[HSE06 ΔSCF on r²SCAN+rVV10 geometries] α-cristobalite SiO2(101) with 4.9 single silanols per nm², Si atom (in H5O3Si2; bonded to 3 H and Si) of the adsorbed product of the step O-SiH2(SiH3)* + O3 → O-SiH(SiH3)(OOOH)* (earlier: Si3H8 binds at O-H and loses SiH3 as SiH4), coverage 0.61 per nm² (remark: not checked against measurements; the product may have lower forms): ΔBE(Si 2p3/2) vs. Si bonded to 3 H and Si in Si3H8(g) = -0.42 eV
[PBEsol on HSE06 geometries] monoclinic hafnia, Sn replacing Hf complexed with Y replacing Hf, charge +1, spin 1, about C1 symmetry, nucleus: O with 2 Hf at 2.11 to 2.20 Å and 1 Y at 2.25 Å, with the most spin: ¹⁷O A_iso = -7.96 MHz, A_dip(¹⁷O) (A∥ = A_iso + 2A_dip) = -32.9 MHz, ¹⁷O C_Q = -7.19 MHz, Voronoi spin population of the atom = 0.453 electrons